{"formula": "amorphous gallium zinc oxide with an atomic Ga:Zn ratio of 2:1", "case": "O atom (bonded to 3 Ga; 3.75 Å from the defect) at interstitial H (charge +1; as a hydroxyl; nearest metals Zn at 2.3 Å, Ga at 2.4 Å, Zn at 2.8 Å, Ga at 3.0 Å and Ga at 3.1 Å)", "xc": "r2SCAN", "remark": "such values missed their lab check; a learned potential made the glass", "quadrupole coupling C_Q of ¹⁷O [MHz]": 5.66, "field-gradient asymmetry η": 0.28}